r2SCAN+rVV10 predicts that Ac(NO3)(OH)2 in P21 has a band gap pressure coefficient of -121 meV/GPa, a calculated band gap volume deformation potential of 4.21 eV, a calculated slope of the minimum direct gap vs. ln(V/V_0) of 4.51 eV and a bulk modulus B of 34.9 GPa.
r2SCAN+U+rVV10 gives MnFeCl4 in C2/m a shear modulus of 7.5 GPa, a Young's modulus of elasticity of 20.4 GPa, a Poisson coefficient of 0.36, a density ρ of 3.15 g/cm^3, a bulk modulus B of 21.6 GPa and an elastic anisotropy index Aᵁ of 15.
r2SCAN predicts that Zn3AuLa in Cmcm has a shear modulus of 19.0 GPa, a Young's modulus of elasticity of 53.1 GPa, a Poisson coefficient of 0.40, a density ρ of 8.86 g/cm^3, a bulk modulus B of 84.5 GPa and an elastic anisotropy index Aᵁ of 0.68.
r2SCAN predicts that Sc6Ge2As3Te in C2/m has an interband imaginary permittivity ε″ at 0.5 eV of 29, an interband imaginary permittivity ε″ at 0.75 eV of 22, an interband imaginary permittivity ε″ at 1 eV of 15, an interband imaginary permittivity ε″ at 1.25 eV of 13, an interband imaginary permittivity ε″ at 1.5 eV of 12 and an interband imaginary permittivity ε″ at 2 eV of 12.
r2SCAN+rVV10 gives CeP2Se6 in P42/m a m_h* (ab plane) of 5.2 m₀ and an effective hole mass along the crystallographic c axis of 1.2 m₀.
r2SCAN+rVV10 predicts that Zn2TeO3Cl2 in Pccn has an electron effective mass along the b axis of 4.1 m₀, an electron effective mass along c of 6.1 m₀ and an electron effective mass along the a axis of 11 m₀.
r2SCAN+rVV10 predicts that C3H5CuIN3S in P21/c has a C46 of -0.5 GPa.
r2SCAN+rVV10 gives BaSrHfS4 in I4mm a conduction-band effective mass of 0.28 m₀.